crystal, symmetry, case, functional, remark, surface formation energy [J m-2]
LaAg₂Zn, "R3̄m, no. 166", "(112̄0)-oriented surface, film thickness 6.9 Å", PET-OMat-S (machine-learned potential), -, 0.8
La₂PtGa, "P2₁/m, no. 11", "(010)-oriented surface, film thickness 8.6 Å", HSE, doubtful: it includes the strain energy of another functional's geometry, 0.9